r2SCAN+rVV10 gives one Kr atom in amorphous Al2SiO5 (at one cell's lowest site, centred 2.55 Å from the nearest atom of the undisturbed glass, closest contact Kr to O 2.76 Å, at rest) (remark: a learned potential made the glass; bonds of the glass change; counted from a lower form of the glass) a harmonic wavenumber of the guest with the glass held still (highest mode) of 180 cm-1, a harmonic wavenumber of the guest with the glass held still (2nd highest mode) of 120 cm-1 and a harmonic wavenumber of the guest with the glass held still (3rd highest mode) of 110 cm-1.

DD-RSH-CAM predicts that a Sn substitutional on As in ordered AlSb0.75As0.25 (P-43m) (ordered phase of the alloy) has a distance from the Sn atom to its nearest neighbour, Al (charge 0) of 2.64 Å and a displacement of the Sn atom from the lattice site (charge 0) of 0.07 Å.

a mean-field microkinetic model on rev-vdW-DF2 (worse than guessing on published processes) gives thermal ALD of MoSi2 on Mo/Si-terminated tetragonal MoSi2(110) from MoO2Br2, then SiH4 (doses: 10 Pa for 2 s then 100 Pa for 10 s, with 5 s purges) (remark: this model missed its lab check; some by-products' volatility is assumed; no growth of MoSi2, with solid SiO2 favoured; that may be false, as this functional puts deposition too far uphill) a net Mo growth per cycle (100 °C) of 0.00 atoms/nm², a net Si growth per cycle (100 °C) of 0.00 atoms/nm², a net Mo growth per cycle (300 °C) of 0.00 atoms/nm², a net Si growth per cycle (300 °C) of 0.00 atoms/nm², a net Mo growth per cycle (400 °C) of 0.00 atoms/nm² and a net Si growth per cycle (400 °C) of 0.00 atoms/nm².

rev-vdW-DF2 with HSE06 band edges gives a Pd substitutional on La in cubic La2O3 (substitutional 8a site bonded to 6 O, mean bond length at the site 2.45 Å, atoms exchanged with the pure elemental phases) (remark: not checked against measurements) a formation energy with Fermi level in mid gap of 9.02 eV and a most stable charge with Fermi level in mid gap of -1 e.

DD-r2SCAN + one-dimensional multiphonon theory with HSE06 coupling predicts that a native O interstitial in monoclinic ZrO2 (total magnetization (μB): 1 for q = -1, 0 for q = -2) (remark: one charge is never the lowest (negative U); such values missed their lab check badly, and real capture can be far faster) has a direct multiphonon capture cross-section at 300 K (electron capture at charge -1) of 1.5e-20 cm².

DD-PBE0 on HSE06 geometries gives a Re substitutional on Ga in InGaZnO4 (P2/m) (Ga and Zn ordered in rows, charge +1, spin 3/2, about C1 symmetry, nucleus: O with 1 Re at 1.93 Å and 2 Zn at 1.98 to 2.07 Å, 1.93 Å from the atom with the most spin) an isotropic ¹⁷O hyperfine coupling a of -9.03 MHz, an axial ¹⁷O hyperfine coupling b (A∥ = a + 2b) of 5.33 MHz, a quadrupole coupling eQVzz/h of ¹⁷O of -4.53 MHz and a net spin on the atom (in its Voronoi cell) of 0.153 electrons.

PBEsol on r2SCAN geometries predicts that a Fe substitutional on Ni in Ni2Al3 (P-3m1) (remark: not checked against measurements) has a solution energy (against bulk Fe and bulk Ni) of 1.10 eV.

LAK on r2SCAN geometries predicts that an O atom (bonded to 3 In and 1 Ga; 3.49 Å from the defect) at an O vacancy (charge 0; the missing O was bonded to 3 Ga; nearest metals Ga at 1.5 Å, Ga at 1.6 Å, Ga at 2.4 Å, In at 3.4 Å and Ga at 3.4 Å) in a-InGaO (In:Ga = 1:1) (remark: such values missed their lab check; a learned potential made the glass) has a quadrupole coupling C_Q of ¹⁷O of -2.21 MHz.

PBEsol on HSE06 geometries predicts that a Rh substitutional on Mg in periclase (MgO) (charge 0, spin 1/2, about D4h symmetry, nucleus: Mg with 6 O at 2.09 to 2.13 Å, 2.98 Å from the atom with the most spin, mean of 8 alike) (remark: the isotropic part lacks core polarization) has an isotropic ²⁵Mg hyperfine coupling a of 0.45 MHz and an axial ²⁵Mg hyperfine coupling b (A∥ = a + 2b) of -0.14 MHz.

RPBE//rev-vdW-DF2 predicts that RuCl2(CO)3* → RuCl2(CO)2* + CO* on RuAl(100) with Al termination and a CH3CH(CH2)CH3 precoverage of 1.9 per nm² (supercell area of 1.07 nm²) (remark: it may split as it lands) has an activation barrier from the adsorbed reactant of 1.40 eV.

r2SCAN meta-GGA predicts that O interstitial near the amorphous HfO2/amorphous InGaZnO4 interface (0.8 Å into the amorphous InGaZnO4 from interface 2, bonded to 1 Hf + 1 In + 1 O at charge +1, bonded to 1 Ga + 2 Hf at charge -2) (remark: one site in one model; shallow levels aren't counted) has a stable charge with the Fermi level at the VBM of amorphous InGaZnO4 of 1 e and a stable charge with the Fermi level at the CBM of amorphous InGaZnO4 of 0.00 e.

HSE06 ΔSCF on r2SCAN geometries predicts that a Ga atom (with a share of the trapped electrons; neighbours O at 1.91, 1.93 and 1.98 Å; nearest metal Zn at 2.42 Å; 1.71 Å from the defect) at an O vacancy with one H 2.0 Å away (charge -1; as H on metal; the missing O was bonded to 1 In, 1 Ga and 1 Zn; the metals nearest to the vacant site are Zn at 1.6 Å, Ga at 1.7 Å, In at 2.3 Å, Zn at 3.4 Å and In at 3.4 Å) in amorphous InGaZnO_x (In/Ga/Zn molar ratio 5/1/6) (remark: not checked against measurements; a learned potential made the glass; it may ionize in a larger cell; metals trap two of the electrons, and in HSE06 such forms are almost never as stable as charge +1; without the cell's charged background, about 0.2 eV higher per unit of positive charge) has a core-level Ga 2p binding-energy shift (relative to its element's mean in the defect-free film) of -0.95 eV.

harmonic transition-state theory on r2SCAN+rVV10//rev-vdW-DF2 predicts that Mo(NH3)P* → MoP* + NH3* on the Mo/N-terminated β-Mo2N(001) surface (remark: the same calculation in rev-vdW-DF2 missed its lab check on barriers; the program warned about an electronic state) has a log10 of the backward rate constant in s⁻¹ (300 °C, per site at unit coverages) of 7.2.

r2SCAN meta-GGA gives monoclinic (P21/c) ZrO2 with Sc on 3.12% of the cation sites and H on 1.56% of the anion sites (stress-free, one quasi-random Zr31ScO63H cell) (remark: not checked against measurements) a mean optical permittivity of 4.84.

B3LYP-D4/C-PCM with no outer waters gives [TiF(OH)2(H2O)3] in water (oct., spin mult. 2) a highest harmonic wavenumber of 3841 cm-1.

RPBE on r2SCAN geometries predicts that Ir dissolved in ZrSi2 (Cmcm) (Δμi ≤ 0 and vacancy E_f ≥ 0 as the only bounds on the rich limits, no limits from other compounds) (remark: the same calculation in r2SCAN missed its lab check; this route is in doubt) has an equilibrium activation energy of diffusion by Zr vacancies, from its most stable site (Zr-rich) of 9.59 eV and an equilibrium activation energy of diffusion by Zr vacancies, from its most stable site (Si-rich) of 6.19 eV.

LAK on r2SCAN geometries gives an O atom (bonded to 1 In and 3 Zn; 3.11 Å from the defect) at interstitial H (charge -1; as H on metal; nearest metals Zn at 1.7 Å, Zn at 1.7 Å, Ga at 2.9 Å, Zn at 3.1 Å and Ga at 3.4 Å) in amorphous InGaZnO_x (In/Ga/Zn molar ratio 1/3/6) (remark: such values missed their lab check; a learned potential made the glass; usually not the lowest form at this charge; the sign means little, as η is near 1) a quadrupole coupling C_Q of ¹⁷O of 1.83 MHz.

RPBE//rev-vdW-DF2 gives the reaction SiH3Cl* → SiH2Cl* + H* on Si-terminated MnP-type RhSi(011) (axes b < a < c) precovered with 10.1 F per nm² (1.58 nm² cell) (remark: the layer has a lower arrangement that the search missed; the saddle has no imaginary mode on a rigid slab; the surface itself rearranges; counts from the reactant's rearranged layer; may include a further rebuilding of the surface; the saddle is mainly another motion than the bond's breaking; it binds differently on the clean surface) an energy of the transition state less that on the clean surface, both relative to the gas of 0.34 eV.

r2SCAN+rVV10 gives Si-doped polar orthorhombic Hf0.75Zr0.25O2 (Pca2₁) with Si on 6.25% of cation sites (stress-free, one Hf23Zr7Si2O64 SQS, homogeneous ferroelectric reversal along the tetragonal-mediated path) (remark: not checked against measurements; the tetragonal structure is distorted) an energy of the reversed state relative to the start, with the dopants left in place of 3.0 meV per formula unit and a spontaneous polarization (half the charge switched along c) of 41.8 μC/cm².

PBEsol on rescaled r2SCAN geometries predicts that a free-standing 3.95 nm thick (111) film of Rh (Fm-3m) (18 atomic layers, 300 K, current along [10-1]) (remark: not checked against measurements; functionals differ widely on its moments) has a ballistic conductance per width of 94.2 G₀/nm, a ballistic conductance per cross-sectional area of 1.86 ×10¹⁵ S/m², a ratio to the bulk's ballistic conductance per area of 0.799 and a ratio to the bulk's conductivity (at the same constant relaxation time) of 0.667.

PW6B95-D3(BJ)//ωB97X-D3(BJ) gives the product complex of the gas-phase protolysis Mo(OH)F5 + H2O → Mo(OH)2F4 + HF (singlet) (remark: not checked against measurements) an enthalpy at 298 K relative to the separated reactants of -26.9 kJ/mol.

r2SCAN ΔSCF on r2SCAN+rVV10 geometries gives a C atom (bonded to 3 C and Ru; one of 2 alike) of intact adsorbed Ru(EtCp)2 on bare, unpassivated (111) Cu2O (coverage 0.81 × 10¹⁴ cm⁻²) (remark: its lab check passed, but had no case like this; another termination may be more stable; the surface is metastable, as it has a lower form; less sure, as electrons probably drifted into a level that the hole pulls down) a core-level C 1s binding energy (from the vacuum level of the adsorbate-free surface, calibrated to one measured line) of 290.22 eV.

PBEsol on rescaled r2SCAN geometries predicts that a freestanding 0.29-nm-thick (110)-oriented thin film of Ta2Si (I4/mcm) (3 atomic layers thick, terminated on each side by Ta 0.75 Å above the next Si plane before relaxation, current in the [1-1-1] direction at 300 K) (remark: not checked against measurements; the relaxation wasn't fully converged; functionals differ widely on its moments) has a ballistic conductance per width (Fermi level shifted by -0.2 eV) of 4.93 G₀/nm, a ballistic conductance per width (Fermi level shifted by -0.1 eV) of 5.06 G₀/nm, a ballistic conductance per width (Fermi level shifted by +0.1 eV) of 3.30 G₀/nm and a ballistic conductance per width (Fermi level shifted by +0.2 eV) of 2.45 G₀/nm.

PBEsol + Landauer transport predicts that W at the Σ3(111)[1-10] coherent twin boundary in fcc Ir (solute in place of Ir, solute density per area 5.21 nm⁻²) (remark: the same calculation in r2SCAN missed its lab check on pure metals' clean boundaries; may not be converged) has a specific resistance added to the clean boundary's of 0.296 fΩ m², a specific resistance of 0.393 fΩ m², a mean electron reflection probability of 43.0 % and a Landauer conductance per area of 1.093 ×10¹⁵ S/m².